First-principles data

Cu3Au-type Pt₃Mn, Bi_Mn, 1 of 8 replaced; HSE; spin polarisation near the Fermi level: 9.68 %; net spin moment of the cell: 37.45 μB; largest spin moment on one atom: 4.366 μB
Al₄Y₅La (P4/mmm, No. 123), Va_La×, relative to the pure elements, supercell of 40 atoms; GGA-PBEsol (remark: doubtful); defect formation energy: 1.7 eV
Ge₂Sb₂SeTe₄(010) (Cm, No. 8), d_slab = 5.9 Å; GGA-PBEsol; surface energy: 0.2 J/m²
Al₂In₃N₃P₂ (Cm, No. 8); r2SCAN+rVV10 (remark: doubtful: the gap is so narrow that the bands may be crossed or inverted); calculated band gap: 0.0 eV
BiCu₃Ba₂O₆ (P4/mmm, No. 123), Va_Bi×, relative to the pure elements, supercell of 48 atoms; MACE-MPA-0 (machine-learned potential); defect formation energy: 3.1 eV
BiSc₈SbSe₆ (Cmmm, No. 65); GGA-PBEsol; calculated band gap: 0.0 eV
chalcopyrite silver aluminium sulfide, Pt_Al, 1 of 10 replaced; r²SCAN; substitution energy: 4.5 eV
Ta₂Sr₃O₇ (I4/mmm, No. 139); HSEsol; density of states within about 0.4 eV of the Fermi level: 0.187 states/eV per atom
Ag3CuAl3 (I4mm), Co substituting for Ag (next to 4 Ag, 5 Al and 4 Cu), 1 in 15; r2SCAN+rVV10; density of states within about 0.4 eV of the Fermi level: 0.243 states/eV per atom
ordered Mg₀.₈Zn₀.₂Y (P4/mmm, No. 123); TM (remark: doubtful: it includes the strain energy of another functional's geometry); energy of formation: -0.2 eV per atom
Mn2Fe2Co3 (Imm2), (100) surface, 6.1 Å film; r²SCAN; density of states within about 0.2 eV of the Fermi level: 0.865 states/eV per atom; spin polarisation near the Fermi level: -43.52 %; largest spin moment on one atom: 3.856 μB
zirconium ditelluride (ZrTe₂) (C2/m, No. 12), (010) surface plane, d_slab = 7.7 Å; GGA-PBEsol; surface energy: 0.9 J/m²
ordered Hg₀.₂₅Zn₀.₇₅Te (Cm, No. 8); GGA-PBEsol; lowest optical phonon at the zone centre (negative if imaginary): 25.51 cm⁻¹
Hf3V2Se9Te (P3m1), Bi substituting for V (next to 6 Se), 1 in 6; rVV10; density of states within about 0.4 eV of the Fermi level: 0.397 states/eV per atom; spin polarisation near the Fermi level: 58.76 %; net spin moment of the cell: 4.504 μB; largest spin moment on one atom: 1.344 μB
RhPdAs (P-62m), (10-10) surface, 5.6 Å film; GGA-PBEsol; density of states within about 0.2 eV of the Fermi level: 0.444 states/eV per atom
RuB (P-6m2), (11-20) surface, 5.7 Å film; HSE; work function: 4.2 eV